When the reaction Ru(C6H6)(chd)* → Ru(cyclo[CH2CHCHCHCHCH])(C6H6)* + H* on Ru(0001) precovered with 7.5 NH per nm² (1.59 nm² cell, chd: 1,3-cyclohexadiene) is calculated with rev-vdW-DF2 (remark: this method missed its lab check on clean surfaces' barriers; it binds differently on the clean surface), the transition-state destabilisation relative to the clean surface, both energies referenced to the gas (positive = less stable) is 0.55 eV.

When the reaction N2H4* + Cl* → NH2NH* + HCl* on Mo(110) precovered with 5.3 Cl per nm² (1.12 nm² cell) is calculated with r2SCAN+rVV10//rev-vdW-DF2 (remark: the same calculation in rev-vdW-DF2 missed its lab check on clean surfaces' barriers; the layer rearranges into a higher form than its reference, and a lower one may exist; the clean surface's value is doubtful), the transition-state destabilisation relative to the clean surface, both energies referenced to the gas (positive = less stable) is 0.28 eV.

We ran optB88-vdW//rev-vdW-DF2 on the reaction Rh(acac)(cod)* → Rh(CH3C(O)CHC(CH2)O)(cod)* + H* on Rh(111) precovered with 5.7 NH per nm² (1.57 nm² cell, acac: acetylacetonate, cod: 1,5-cyclooctadiene) (remark: the same calculation in rev-vdW-DF2 missed its lab check on clean surfaces' barriers; it binds differently on the clean surface) and found that its transition-state destabilisation relative to the clean surface, both energies referenced to the gas (positive = less stable) is 2.23 eV.